{"compound": "AuSbAs", "space_group": "P213", "system": "on the lattice of AuBiAs", "method": "PET-OMAD-S (machine-learned potential)", "VRH shear modulus G [GPa]": 25.03, "E_VRH [GPa]": 67.01, "C11 [GPa]": 108.1, "C12 [GPa]": 49.57, "C44 [GPa]": 22.55, "Poisson's ratio ν_H in the Hill approximation": 0.338}
{"compound": "W-Pt compound WPt7", "space_group": "I4/mmm", "method": "GFN1-xTB (tight binding)", "VRH shear modulus G [GPa]": 17.48, "E_VRH [GPa]": 50.85, "C11 [GPa]": 216.8, "C12 [GPa]": 180.5, "C13 [GPa]": 164.8, "C33 [GPa]": 226.8}
{"compound": "ZnHg3S2Se2", "space_group": "Fmm2", "method": "DFT (PBEsol)", "VRH shear modulus G [GPa]": 17.70, "E_VRH [GPa]": 48.29, "Poisson's ratio ν_H in the Hill approximation": 0.364, "polycrystalline longitudinal sound velocity [km s⁻¹]": 3.374, "aggregate shear-wave velocity V_S [km s⁻¹]": 1.562, "elastic Debye temperature θ_D [K]": 178.1}
{"compound": "Ti2WGe2", "space_group": "P4/mbm", "method": "PET-OMat-S (machine-learned potential)", "VRH shear modulus G [GPa]": 92.25, "E_VRH [GPa]": 233.2, "C11 [GPa]": 288.9, "C12 [GPa]": 162.4, "C13 [GPa]": 94.72, "C33 [GPa]": 229.8}
{"compound": "Ni4Sn3Sb", "space_group": "Cm", "method": "SevenNet-0 (machine-learned potential)", "VRH shear modulus G [GPa]": 30.00, "E_VRH [GPa]": 82.68, "Poisson's ratio ν_H in the Hill approximation": 0.378, "polycrystalline longitudinal sound velocity [km s⁻¹]": 4.240, "aggregate shear-wave velocity V_S [km s⁻¹]": 1.877, "elastic Debye temperature θ_D [K]": 243.5}
{"compound": "lead tin mercury telluride (Pb3Sn2HgTe6)", "space_group": "C2/m", "method": "MACE-MPA-0 (machine-learned potential)", "VRH shear modulus G [GPa]": 14.22, "E_VRH [GPa]": 37.70, "Poisson's ratio ν_H in the Hill approximation": 0.325, "polycrystalline longitudinal sound velocity [km s⁻¹]": 2.697, "aggregate shear-wave velocity V_S [km s⁻¹]": 1.373, "elastic Debye temperature θ_D [K]": 142.1}
{"compound": "ordered In0.5Ga0.5BP2", "space_group": "C2", "system": "C2 order", "method": "PET-OMat-S (machine-learned potential)", "VRH shear modulus G [GPa]": 58.21, "E_VRH [GPa]": 146.0, "highest Γ-point phonon frequency of the simulation cell [cm^-1]": 640.5, "energy relative to the Amm2 ordering [meV per atom]": -7.947, "Poisson's ratio ν_H in the Hill approximation": 0.254, "calculated Vickers hardness (empirical relation) [GPa]": 8.790}
{"compound": "barium cadmium oxide (Ba2CdO3)", "space_group": "I4/mmm", "method": "SevenNet-l3i5 (machine-learned potential)", "VRH shear modulus G [GPa]": 28.29, "E_VRH [GPa]": 71.10, "C11 [GPa]": 100.2, "C12 [GPa]": 38.18, "C13 [GPa]": 27.83, "C33 [GPa]": 63.98}